Computed values

Q: What does HSEsol give for PtTeSeS3 (No. 1) (remark: doubtful: it includes the strain energy of another functional's geometry)?
A: The excess enthalpy over a mechanical mixture of C2/m PtTeSe4 and C2/m PtTeS4 is -0.644 meV per atom.

Task: estimate the DFT (r2SCAN) result for Pt2Te2Se3S5 (No. 1) (remark: doubtful: it includes the strain energy of another functional's geometry).
Answer: excess enthalpy over a mechanical mixture of C2/m PtTeSe4 and C2/m PtTeS4 -0.324 meV per atom